First-principles data

Task: estimate the AM05 result for ScRbTe2 (space group R-3m).
Answer: lowest optical phonon at the zone centre (negative if imaginary) 64.10 cm⁻¹

Q: What does PBEsol give for AuAgSr2O4 (space group C2/m)?
A: The lowest optical phonon at the zone centre (negative if imaginary) is 67.22 cm⁻¹.